Calculated properties

transition state of the gas-phase oxidative addition Ir(Me-amd)(CO) + CH3CH2I → Ir(Me-amd)(C2H5)I(CO), singlet path; Me-amd: N,N'-dimethylacetamidinate
functional: ωB97X-D3(BJ)
breaking C–I bond length: 2.36 Å
order of the breaking carbon-iodine bond from Mayer analysis: 0.75
incipient Ir–C bond distance: 2.60 Å
Ir–C Mayer bond order (forming bond): 0.27
incipient Ir–I bond distance: 2.60 Å
Ir–I Mayer bond order (forming bond): 0.62

gas-phase oxidative addition Ir(EtCp)(CO) + CH3CH2I → Ir(C2H5)(EtCp)I(CO)
functional: ωB97X-D3(BJ)
carbon–iodine distance across the broken bond in the product: 3.27 Å
product Mayer bond order for the broken carbon–iodine bond: 0.02
r_Ir–C (new bond, product geometry): 2.11 Å
MBO(Ir–C) for the new bond in the product: 0.89
r_Ir–I (new bond, product geometry): 2.63 Å
MBO(Ir–I) for the new bond in the product: 0.80